Simulation summary

AlGa4InSb6 (space group Cm, monoclinic), (010) surface, film 6.5 angstroms in thickness / r2SCAN / valence band maximum below the vacuum level: 5.22 eV